Computed values

With transition-state theory on r2SCAN+rVV10, we obtain for the reaction O-H* + LaCp3 → O-La(C5H5)2* + CpH (LaCp3 = tris(cyclopentadienyl)lanthanum) at a full inhibitor layer of aniline (bound by aniline + OH* → C6H6N* + H2O; 4.2 per nm²) on amorphous HfO$_{2}$ with 6.7 OH/nm² (surface cell area 1.19 nm², p = 10 Pa) (remark: not checked against measurements; a surface atom is drawn up, over an unknown barrier; an unconfirmed saddle; one patch of a glass that a learned potential made; with estimated vibrations) a log10 of the prefactor of the reaction from the adsorbed state in s⁻¹ (250 °C) of 11.5 and a log10 of the rate constant of the reaction from the adsorbed state in s⁻¹ (250 °C) of -15.5.